Task: estimate the DFT (LDA) result for hexagonal CaZnSi (P-6m2).
Answer: θD from elastic constants 413.4 K

Q: What does DFT-r2SCAN give for orthorhombic IrCoZn6 (Pmm2)?
A: The θD from elastic constants is 317.1 K.

Task: estimate the DFT-r2SCAN result for orthorhombic caesium cyanide (CsCN) (Pmmn).
Answer: θD from elastic constants 108.3 K

Task: estimate the DFT-PBEsol result for fcc nickel.
Answer: θD from elastic constants 515.5 K
In the lab, it shows a Debye temperature of 456 K (calorimetric, specific-heat curve fitting).

Task: estimate the DFT-PBEsol result for tetragonal ordered Hg0.25Zn0.75Se (P-4m2).
Answer: θD from elastic constants 228.9 K

Q: What does DFT-r2SCAN give for trigonal SrZrTeO6 (P312)?
A: The θD from elastic constants is 404.3 K.

Task: estimate the DFT-PBEsol result for monoclinic B4N2PAs (Cm).
Answer: θD from elastic constants 969.1 K

Task: estimate the DFT-r2SCAN result for orthorhombic ordered Rb0.8K0.2I (Immm).
Answer: θD from elastic constants 116.9 K

Task: estimate the HISS result for orthorhombic Sc4SnSe3 (Cmmm).
Answer: θD from elastic constants 375.9 K

Task: estimate the DFT-PBEsol result for orthorhombic Nb3Mo5 (Imm2).
Answer: θD from elastic constants 428.3 K

Q: What does DFT-PBEsol give for tetragonal ordered MgSe0.2Te0.8 (I-4)?
A: The θD from elastic constants is 192.0 K.

Q: What does DFT-r2SCAN give for rhombohedral Rb2K2HgP2 (R-3m)?
A: The θD from elastic constants is 160.0 K.